HSE06 on r²SCAN geometries predicts that Fd-3m Ge with [Pb_Ge] = 1.4×10²¹ cm⁻³ (3.12% of lattice sites) (periodic array of neutral dopants, at the undoped r2SCAN lattice, no spin-orbit coupling, conduction band edge taken at L) (remark: not checked against measurements) has an rms electron–defect scattering matrix element of the dopant multiplied by supercell volume Ω, for q = 1.11 Å⁻¹ at 0.03 eV from the conduction band edge of 10 eV Å³.
DFT-r2SCAN predicts that R3m-phase InGaZnO4 doped on the Ga site at Sc/(Sc + Ga) = 25 at.% (3.1×10²¹ Sc atoms/cm³) (layered Ga/Zn ordering, periodically repeated neutral impurities, r2SCAN lattice of the pure host crystal, spin-orbit coupling not included) (remark: not checked against measurements) has an rms electron–defect scattering matrix element of the dopant multiplied by supercell volume Ω, for q = 1.12 Å⁻¹ at 2.69 eV from the conduction band edge of 56 eV Å³.
LAK on r²SCAN geometries gives In2O3 (Ia-3) with F on 2.08% of the O sites (9.5×10²⁰ cm⁻³) (periodic array of neutral dopants, at the undoped r2SCAN lattice, no spin-orbit coupling) (remark: not checked against measurements) an rms electron–defect scattering matrix element of the dopant multiplied by supercell volume Ω, for q = 0.62 Å⁻¹ at 1.21 eV from the conduction band edge of 31 eV Å³.
DFT-r2SCAN gives InGaZnO4:Ge (R3m) at a doping concentration of 7.7×10²⁰ cm⁻³ (6.25% of Zn replaced) (layered Ga/Zn ordering, periodically repeated neutral impurities, r2SCAN lattice of the pure host crystal, spin-orbit coupling not included) (remark: not checked against measurements) an rms electron–defect scattering matrix element of the dopant multiplied by supercell volume Ω, for q = 0.60 Å⁻¹ at 1.09 eV from the conduction band edge of 63 eV Å³.
LAK on r²SCAN geometries gives R3m-phase InGaZnO4 doped on the O site at Se/(Se + O) = 6.25 at.% (3.1×10²¹ Se atoms/cm³) (crystal with Ga and Zn in separate layers, periodic array of neutral dopants, site beside 1 Ga and 3 Zn, at the undoped r2SCAN lattice, site symmetry 3m, no spin-orbit coupling) (remark: not checked against measurements; another form is close in energy, and other methods may prefer it) an rms electron–defect scattering matrix element of the dopant multiplied by supercell volume Ω, for q = 1.12 Å⁻¹ at 2.69 eV from the conduction band edge of 55 eV Å³.
HSE06 on r²SCAN geometries predicts that InGaZnO4 (R3m) with Hf on 25% of the Zn sites (3.1×10²¹ cm⁻³) (crystal with Ga and Zn in separate layers, periodic array of neutral dopants, at the undoped r2SCAN lattice, no spin-orbit coupling) (remark: not checked against measurements) has an rms electron–defect scattering matrix element of the dopant multiplied by supercell volume Ω, for q = 1.12 Å⁻¹ at 2.69 eV from the conduction band edge of 31 eV Å³.
TASK on r²SCAN geometries gives heavily doped β-Ga2O3 (C2/m) in which F occupies 1.11% of the O positions (N_F = 6.3×10²⁰ cm⁻³) (charge-neutral periodic doping, site bonded to 3 gallium atoms (1 tetrahedral), cell fixed to the undoped r2SCAN lattice, dopant site symmetry m, no spin-orbit interaction) (remark: not checked against measurements; another form is close in energy, and other methods may prefer it) an rms electron–defect scattering matrix element of the dopant multiplied by supercell volume Ω, for q = 0.56 Å⁻¹ at 0.92 eV from the conduction band edge of 55 eV Å³.
LAK on r²SCAN geometries predicts that GaN:Ge (P63mc, [Ge] = 1.2×10²¹ cm⁻³, 2.78% of Ga sites) (periodic neutral impurities, r2SCAN lattice of the undoped host, spin-orbit coupling neglected) (remark: not checked against measurements) has an rms electron–defect scattering matrix element of the dopant multiplied by supercell volume Ω, for q = 0.61 Å⁻¹ at 1.21 eV from the conduction band edge of 73 eV Å³.
TASK on r²SCAN geometries gives InP (F-43m) with Se on 1.56% of the P sites (3.1×10²⁰ cm⁻³) (periodic array of neutral dopants, at the undoped r2SCAN+rVV10 lattice, no spin-orbit coupling) (remark: not checked against measurements) an rms electron–defect scattering matrix element of the dopant multiplied by supercell volume Ω, for q = 0.93 Å⁻¹ at 0.88 eV from the conduction band edge of 98 eV Å³.
TASK on r²SCAN geometries gives SnO2 (P42/mnm) with Mo on 4.17% of the Sn sites (1.1×10²¹ cm⁻³) (periodic array of neutral dopants, at the undoped r2SCAN lattice, no spin-orbit coupling) (remark: not checked against measurements) an rms electron–defect scattering matrix element of the dopant multiplied by supercell volume Ω, for q = 0.65 Å⁻¹ at 1.50 eV from the conduction band edge of 57 eV Å³.
LAK on r²SCAN geometries gives 4H-SiC (P63mc) with Ge on 0.781% of the Si sites (3.8×10²⁰ cm⁻³) (periodic array of neutral dopants, site beside 4 C (hexagonal), at the undoped r2SCAN lattice, site symmetry 3m, no spin-orbit coupling) (remark: not checked against measurements; another form is close in energy, and other methods may prefer it) an rms electron–defect scattering matrix element of the dopant multiplied by supercell volume Ω, for q = 1.18 Å⁻¹ at 0.00 eV from the conduction band edge of 4 eV Å³.
LAK on r²SCAN geometries predicts that SiGe (space group F-43m) doped with P to 1.5×10²¹ cm⁻³ (6.25% substitution of Ge) (ordered-alloy model without spin-orbit coupling, periodic arrangement of neutral dopant atoms, undoped bulk r2SCAN cell dimensions) (remark: not checked against measurements) has an rms electron–defect scattering matrix element of the dopant multiplied by supercell volume Ω, for q = 1.13 Å⁻¹ at 0.07 eV from the conduction band edge of 15 eV Å³.
LAK on r²SCAN geometries predicts that P-4m2 Si3Ge with 7.5×10²⁰ C atoms/cm³ occupying 2.08% of the Si positions (ordered alloy, periodic array of neutral dopants, site beside 4 Si, at the undoped r2SCAN lattice, site symmetry -42m, no spin-orbit coupling) (remark: not checked against measurements; another form is close in energy, and other methods may prefer it) has an rms electron–defect scattering matrix element of the dopant multiplied by supercell volume Ω, for q = 0.57 Å⁻¹ at 0.21 eV from the conduction band edge of 49 eV Å³.
HSE06 on r²SCAN geometries predicts that Sb-substituted SnO2 (P42/mnm, Sn-site dopant fraction x = 4.17%, N_Sb = 1.1×10²¹ cm⁻³) (periodic neutral impurities, r2SCAN lattice of the undoped host, spin-orbit coupling neglected) (remark: not checked against measurements) has an rms electron–defect scattering matrix element of the dopant multiplied by supercell volume Ω, for q = 0.65 Å⁻¹ at 1.50 eV from the conduction band edge of 100 eV Å³.
HSE06 on r²SCAN geometries predicts that 3C-SiC (space group F-43m) doped with 3.0×10²¹ cm⁻³ As occupying 6.25% of the C sites (periodic neutral impurities, r2SCAN lattice of the undoped host, spin-orbit coupling neglected) (remark: not checked against measurements) has an rms electron–defect scattering matrix element of the dopant multiplied by supercell volume Ω, for q = 1.44 Å⁻¹ at 0.00 eV from the conduction band edge of 110 eV Å³.
DFT-r2SCAN predicts that Si (Fd-3m) doped with 0.781 at.% substitutional Sb (3.9×10²⁰ cm⁻³) (periodic neutral impurities, r2SCAN lattice of the undoped host, spin-orbit coupling neglected) (remark: not checked against measurements) has an rms electron–defect scattering matrix element of the dopant multiplied by supercell volume Ω, for q = 0.58 Å⁻¹ at 0.04 eV from the conduction band edge of 7 eV Å³.
LAK on r²SCAN geometries gives R3m-phase InGaZnO4 doped on the In site at Sc/(Sc + In) = 25 at.% (3.1×10²¹ Sc atoms/cm³) (layered Ga/Zn ordering, periodically repeated neutral impurities, r2SCAN lattice of the pure host crystal, spin-orbit coupling not included) (remark: not checked against measurements) an rms electron–defect scattering matrix element of the dopant multiplied by supercell volume Ω, for q = 1.12 Å⁻¹ at 2.69 eV from the conduction band edge of 9 eV Å³.
TASK on r²SCAN geometries gives B-doped InAs (F-43m, 5.6×10²⁰ cm⁻³, 3.12% of In sites substituted) (periodically arranged neutral impurities, cell dimensions from r2SCAN+rVV10 for the undoped crystal, no spin-orbit interaction) (remark: not checked against measurements) an rms electron–defect scattering matrix element of the dopant multiplied by supercell volume Ω, for q = 0.90 Å⁻¹ at 1.27 eV from the conduction band edge of 260 eV Å³.
HSE06 on r²SCAN geometries predicts that InAs (space group F-43m) doped with Se to 1.1×10²¹ cm⁻³ (6.25% substitution of As) (periodically arranged neutral impurities, cell dimensions from r2SCAN+rVV10 for the undoped crystal, no spin-orbit interaction) (remark: not checked against measurements) has an rms electron–defect scattering matrix element of the dopant multiplied by supercell volume Ω, for q = 1.03 Å⁻¹ at 1.19 eV from the conduction band edge of 42 eV Å³.
LAK on r²SCAN geometries gives ZnO:In (P63mc, [In] = 2.6×10²¹ cm⁻³, 6.25% of Zn sites) (periodic neutral impurities, r2SCAN lattice of the undoped host, spin-orbit coupling neglected) (remark: not checked against measurements) an rms electron–defect scattering matrix element of the dopant multiplied by supercell volume Ω, for q = 0.60 Å⁻¹ at 1.05 eV from the conduction band edge of 89 eV Å³.
DFT-r2SCAN predicts that Ge (Fd-3m) with Te on 0.463% of the Ge sites (2.0×10²⁰ cm⁻³) (periodic array of neutral dopants, at the undoped r2SCAN lattice, no spin-orbit coupling, conduction band edge taken at L) (remark: not checked against measurements; its carriers are neither clearly free nor bound) has an rms electron–defect scattering matrix element of the dopant multiplied by supercell volume Ω, for q = 1.11 Å⁻¹ at 0.03 eV from the conduction band edge of 160 eV Å³.
LAK on r²SCAN geometries gives Hf-substituted β-Ga2O3 (C2/m, Hf on Ga sites, Hf/(Hf+Ga) = 8.33 at.%, 3.2×10²¹ cm⁻³) (r2SCAN cell dimensions of the dopant-free crystal, periodic neutral dopants on 6-coordinate sites with O ligands, spin-orbit effects excluded) (remark: not checked against measurements) an rms electron–defect scattering matrix element of the dopant multiplied by supercell volume Ω, for q = 0.87 Å⁻¹ at 1.74 eV from the conduction band edge of 17 eV Å³.
DFT-r2SCAN gives Si (Fd-3m) doped with 1.56 at.% substitutional Sb (7.7×10²⁰ cm⁻³) (periodic neutral impurities, r2SCAN lattice of the undoped host, spin-orbit coupling neglected) (remark: not checked against measurements) an rms electron–defect scattering matrix element of the dopant multiplied by supercell volume Ω, for q = 0.58 Å⁻¹ at 0.04 eV from the conduction band edge of 8 eV Å³.
LAK on r²SCAN geometries gives InGaZnO4 (R3m) with Lu on 11.1% of the In sites (1.4×10²¹ cm⁻³) (crystal with Ga and Zn in separate layers, periodic array of neutral dopants, at the undoped r2SCAN lattice, no spin-orbit coupling) (remark: not checked against measurements) an rms electron–defect scattering matrix element of the dopant multiplied by supercell volume Ω, for q = 0.73 Å⁻¹ at 1.51 eV from the conduction band edge of 29 eV Å³.